With r2SCAN, we obtain for SrZnOSe [P63mc] (temperature: 600, carriers: holes, doping: 19) a second-best-axis μp at 600 K computed with AMSET of 5 cm2/V·s, a polar optical phonon scattering rate of holes in the pure crystal at 600 K of 392.1 per ps, an AMSET-calculated mobility at 600 K for a hole concentration of 10¹⁹ cm⁻³ of 4 cm2/V·s, a p-type conductivity at p = 10¹⁹ cm⁻³ and 600 K (AMSET) of 6 S/cm, a maximum p-type power factor along the best axis at 600 K from AMSET of 6.2 μW/(cm K²) and a p-type zT_max at 600 K for an assumed κ_lat of 0.22.
Calculations on Sr3TaSb3O [Pnma] (temperature: 600, carriers: holes, doping: 19) with r2SCAN yield a second-best-axis μp at 600 K computed with AMSET of 5 cm2/V·s, a POP share of the total hole scattering rate at 600 K (pure crystal) of 96 %, a polar optical phonon scattering rate of holes in the pure crystal at 600 K of 248.5 per ps, an AMSET-calculated mobility at 600 K for a hole concentration of 10¹⁹ cm⁻³ of 5 cm2/V·s, a p-type conductivity at p = 10¹⁹ cm⁻³ and 600 K (AMSET) of 7 S/cm and a maximum p-type power factor along the best axis at 600 K from AMSET of 7.9 μW/(cm K²).